With HSE06-D3(BJ)//r2SCAN+rVV10 with a CCSD(T) cluster correction, we obtain for the etch step (*Si)(*SiH)2SiH + HBr(g) → (*Si)(*SiH)SiHBr + *SiH2 (HBr breaking the Si-Si chain bond) on Si(110), with one H on each top Si atom (1.25 nm² cell) (remark: r2SCAN+rVV10 missed its lab check on barriers) an activation barrier (from the adsorbed state) of 1.86 eV, a transition-state energy (relative to the separated reactants) of 1.70 eV, a reverse barrier of 1.64 eV and an overall barrier (largest rise from any state to a later one) of 1.86 eV. With optB88-vdW//r2SCAN+rVV10, we obtain for the reaction B2H6 → B2H5* + H* on Cl-terminated Si₀.₅Ge₀.₅(100)-(2×1) (one Cl per dimer atom) (1.22 nm² of surface per supercell) (remark: r2SCAN+rVV10 missed its lab check on barriers; a lower path may exist; one random arrangement of the alloy) an activation barrier (from the adsorbed state) of 1.94 eV and a transition-state energy (relative to the separated reactants) of 1.68 eV. With rev-vdW-DF2//r2SCAN+rVV10, we obtain for the reaction O-H* + HfCl4 → O-HfCl3* + HCl on amorphous SiO₂ with 4.1 OH per 100 Å² of surface (1.45 nm² of surface per supercell) (remark: r2SCAN+rVV10 missed its lab check on barriers; one patch of a glass that a learned potential made; the slab has a lower form) an activation barrier (from the adsorbed state) of 0.57 eV and a transition-state energy (relative to the separated reactants) of -0.47 eV. With rev-vdW-DF2//r2SCAN+rVV10, we obtain for the etch step *Ga + *AsH2 + HF(g) → *Ga-F + AsH3(g) (HF turning AsH2 into AsH3; once the site has reacted with 1 HF) on GaAs(110), with one OH on each top Ga and one H on each top As (1.35 nm² cell) (remark: not checked against measurements; a higher saddle may lie on the way; a lower path may exist; a surface atom is also pulled from its site; the saddle covers only a later part of the step; the surface is metastable, as it has a lower form) an activation barrier (from the adsorbed state) of 1.22 eV and a transition-state energy (relative to the separated reactants) of 0.34 eV. Calculations on the reaction Mg (adatom) + Ga (top layer) → Mg (top layer) + Ga (adatom) (an adatom's exchange into the top layer) on GaN(112̄0) clean surface (slab model with a 1.14 nm² lateral cell) with r2SCAN+rVV10 (remark: not checked against measurements) yield an activation barrier of 0.64 eV and a reverse barrier of 1.42 eV. Calculations on the reaction C7H5O* + H2 → benzaldehyde + H* at a full inhibitor layer of benzaldehyde (bound by benzaldehyde → C7H5O* + ½ H2; 2.0 per nm²) on bare Mo(110) (1.54 nm² cell) with rev-vdW-DF2//r2SCAN+rVV10 (remark: r2SCAN+rVV10 missed its lab check on layers' densities and losses; a barrierless path may exist; the saddle covers only part of the step; the saddle may be that of another motion; the top comes before the co-reactant splits) yield an activation barrier (from the adsorbed state) of 0.21 eV, a transition-state energy (relative to the separated reactants) of -0.02 eV and a largest barrier from a minimum on the path itself of 0.83 eV. With rev-vdW-DF2//r2SCAN+rVV10, we obtain for the reaction C2H3O2* + H2O → AcOH + OH* at a full inhibitor layer of acetic acid (bound by AcOH → C2H3O2* + ½ H2; 7.6 per nm²) on Ru (0001), bare (1.57 nm² of surface per supercell) (remark: r2SCAN+rVV10 missed its lab check on layers' densities and losses; includes a rearrangement of the surface) an activation barrier (from the adsorbed state) of 1.24 eV. Calculations on the etch step *AlCl2 + *Cl → AlCl3(g) (the Al is an adatom, and takes Cl from the terrace) on Al(111) with 0.9 Cl per nm² on its terrace (1.10 nm² cell) with RPBE//r2SCAN+rVV10 (remark: not checked against measurements) yield an activation barrier of 0.09 eV, a reverse barrier (from the adsorbed products) of 0.34 eV and an overall barrier (largest rise from any state to a later one, desorption included) of 0.42 eV. With r2SCAN+rVV10, we obtain for the ligand transfer F* + SnCl4 → Cl* + SnFCl3, which hands Cl to a top Hf atom (originally bonded to 5 F and 1 O) on amorphous HfO₂ film surface carrying 6.7 fluorine atoms per nm² (periodic surface cell, 1.19 nm² in area) (remark: this method missed its lab check on barriers; a higher saddle may lie on the way; a lower path may exist; one patch of a glass that a learned potential made; the barrier may be largely the molecule's release from another site; the surface is metastable, as it has a lower form) an activation barrier (from the adsorbed state) of 0.76 eV, a transition-state energy (relative to the separated reactants) of -0.48 eV, a reverse barrier (from the adsorbed products) of 0.21 eV and an overall barrier (largest rise from any state to a later one, desorption included) of 1.80 eV. With r2SCAN+rVV10, we obtain for the reaction SiMe3(NMe2) → SiMe3* + NMe2* (dissociative adsorption) on bare Au(111) (1.16 nm² cell) (remark: this method missed its lab check on barriers) an activation barrier (from the adsorbed state) of 1.93 eV, a transition-state energy (relative to the separated reactants) of 0.93 eV and an overall barrier (largest rise from any state to a later one) of 1.93 eV. With HSE06-D3(BJ)//r2SCAN+rVV10, we obtain for the reaction Mo(NtBu)2(NMe2)* + H2 → MoH(NtBu)2* + HNMe2 on O-bound bis(tert-butylimido)(dimethylamido)molybdenum fragment from the reaction of Mo(NtBu)2(NMe2)2 with surface O-H (byproduct HNMe2) on amorphous Al₂O₃ having 7.2 OH per nm² (2.22 nm² of surface per supercell) (remark: not checked against measurements; one patch of a glass that a learned potential made; the precursor's own reaction is doubtful; the slab has a lower form) an activation barrier (from the adsorbed state) of 1.49 eV, a transition-state energy (relative to the separated reactants) of 1.39 eV, a reaction energy (from the separated reactants to the adsorbed products) of 0.01 eV, a reaction energy (from the separated reactants to the separated products) of 1.18 eV and a desorption energy of the gaseous product of 1.17 eV. With rev-vdW-DF2//r2SCAN+rVV10, we obtain for the etch step (*Ge)3GeH + HF(g) + H2O(g) → (*Ge)3GeF + H2(g) + H2O(g) (HF replacing H, with H2O as the proton's relay) on H-terminated Ge(111) (one H per surface Ge atom) (simulation box with 1.25 nm² in-plane area) (remark: r2SCAN+rVV10 missed its lab check on barriers) an activation barrier (from the adsorbed state) of 1.23 eV, a transition-state energy (relative to the separated reactants) of 0.59 eV and a reverse barrier (from the adsorbed products) of 1.36 eV. With optB88-vdW//r2SCAN+rVV10, we obtain for the reaction SiMe3(OMe) → C4H11OSi* + H* (by C-H scission, with the H going to the surface's N; SiMe3(OMe) = methoxytrimethylsilane) on clean (100) surface of TiN (1.16 nm² of surface per supercell) (remark: r2SCAN+rVV10 missed its lab check on barriers) an activation barrier (from the adsorbed state) of 1.09 eV and a transition-state energy (relative to the separated reactants) of 0.10 eV. Calculations on the etch step (*N)2GeF2 + H2O(g) → (*N)GeF2(OH) + *NH (H2O breaking the Ge-N back bond; once the site has reacted with 1 HF; Ge in place of the reacting Si atom; the site also has a dative bond to *NH2) on NH₂/NH-terminated β-Si₃N₄(0001) (6.0 NH₂/nm², 6.0 NH/nm²) (simulation box with 1.50 nm² in-plane area) with r2SCAN+rVV10 (remark: this method missed its lab check on barriers; a higher saddle may lie on the way) yield an activation barrier (from the adsorbed state) of 1.16 eV, a transition-state energy (relative to the separated reactants) of 0.49 eV and a reverse barrier of 0.88 eV. Calculations on the reaction H* + H* → H2(g) (recombinative desorption) at two neighbouring top atoms (C-H and C-H) on H-saturated 4H-SiC(0001̄) (slab model with a 0.98 nm² lateral cell) with rev-vdW-DF2//r2SCAN+rVV10 (remark: r2SCAN+rVV10 missed its lab check on barriers; a spin crossing wasn't calculated) yield an activation barrier of 4.26 eV. Calculations on the reaction In (adatom) + Ga (top layer) → In (top layer) + Ga (adatom) (an adatom's exchange into the top layer) on GaN(112̄0) clean surface (slab model with a 1.14 nm² lateral cell) with rev-vdW-DF2//r2SCAN+rVV10 (remark: not checked against measurements; its electronic state is in doubt) yield an activation barrier of 2.08 eV and a reverse barrier of 0.87 eV.